Calculated properties

| Formula | Space group | Case | Functional | Electron work function [eV] |
|---|---|---|---|---|
| RuAl3Ge2 | Pbcn | (110) surface | r2SCAN meta-GGA | 4.38 |
| Zr3N2 | R-3c | (11-23) surface | r2SCAN meta-GGA | 3.61 |
| (213)-oriented tetragonal PtZn3 surface | I4/mmm | - | r2SCAN meta-GGA | 4.47 |
| kappa-Co3AlC | Pm-3m | (310) surface | r2SCAN meta-GGA | 4.71 |
| (001)-oriented orthorhombic Zr3AlGe2Si3 surface | Cmcm | - | r2SCAN meta-GGA | 4.25 |
| (11-20)-oriented trigonal Rh5CuIn6 surface | P-3m1 | - | r2SCAN+rVV10 | 4.70 |
| (121)-oriented orthorhombic KMoO3 surface | Cmmm | - | r2SCAN meta-GGA | 3.18 |
| (130)-oriented orthorhombic Th3NiPt2 surface | Cmcm | no spin | r2SCAN meta-GGA | 3.16 |
| (201)-oriented tetragonal FeRuIrGe surface | P4/nmm | - | r2SCAN meta-GGA | 4.80 |
| (0001)-oriented rhombohedral Hf11N12 surface | R-3m | - | r2SCAN meta-GGA | 5.94 |
| (210)-oriented orthorhombic ZrNiSb surface | Pnma | no spin | r2SCAN meta-GGA | 4.03 |
| (10-17)-oriented rhombohedral Ti3C surface | R-3m | - | r2SCAN meta-GGA | 3.92 |
| (0001)-oriented rhombohedral Zr3Sb2N2 surface | R-3m | - | r2SCAN meta-GGA | 4.66 |
| (11-2)-oriented monoclinic Co2Rh surface | C2/m | - | r2SCAN meta-GGA | 4.89 |
| (001)-oriented orthorhombic HfNi surface | Pmma | no spin | r2SCAN meta-GGA | 3.94 |
| (0001)-oriented rhombohedral Eu2Pd6Si surface | R-3m | - | r2SCAN meta-GGA | 4.41 |
| (201)-oriented orthorhombic ZrRuB surface | Pmma | - | r2SCAN meta-GGA | 4.11 |
| (221)-oriented cubic CoZn3 surface | Pm-3m | - | r2SCAN+rVV10 | 4.46 |
| (0001)-oriented trigonal V3GaSi5 surface | P3121 | - | r2SCAN meta-GGA | 4.16 |
| (100)-oriented cubic IrGa surface | P213 | - | r2SCAN meta-GGA | 4.89 |
| (10-12)-oriented hexagonal AlTa3N4 surface | P63/mmc | - | r2SCAN meta-GGA | 4.98 |
| (001)-oriented monoclinic CsPd2Rh2O8 surface | C2/m | - | r2SCAN meta-GGA | 4.89 |
| SmTc2Si2 | I4/mmm | (001) surface, another cut | r2SCAN meta-GGA | 2.49 |
| (213)-oriented tetragonal NiBe3 surface | I4/mmm | no spin | r2SCAN meta-GGA | 4.86 |
| VRu3Ir2 | Cmcm | (021) surface | r2SCAN meta-GGA | 4.94 |
| (110)-oriented orthorhombic HfTa3Co2 surface | Fmm2 | no spin | r2SCAN meta-GGA | 4.23 |
| tetragonal HfSb2 (hafnium diantimonide) | P4/nmm | (110) slab | r2SCAN+rVV10 | 4.58 |
| (11-23)-oriented rhombohedral Zr3N surface | R-3c | - | r2SCAN meta-GGA | 3.74 |
| (107)-oriented tetragonal LaCuSb2 surface | I4/mmm | - | r2SCAN meta-GGA | 4.00 |
| (211)-oriented cubic Sc2RuPt surface | Fm-3m | - | r2SCAN meta-GGA | 3.49 |
| (0001)-oriented hexagonal Re4CN surface | P-6m2 | - | DFT (PBEsol) | 5.81 |
| (001)-oriented monoclinic K3Cu2Au11 surface | C2/m | - | r2SCAN meta-GGA | 2.81 |